Crystal & System & Method & Total spin-up minus spin-down population of the C atoms [electrons] & Total spin-up minus spin-down population of the Cr atoms [electrons] & Total spin-up minus spin-down population of the Si atoms [electrons] \\
\hline
4H-silicon carbide & Si-site Cr, 4H polytype, charge 0, spin 1, on the quasi-cubic site of Si, about C3v symmetry & PBEsol on HSE06 geometries & -0.10 & 1.95 & 0.15 \\